SevenNet-l3i5 (machine-learned potential) predicts that MnAl3N in P4/mmm (remark: doubtful: it relaxed to a cell whose proportions differ from the given one's by over 8%) has a volume per atom of 12.5 Å³ per atom.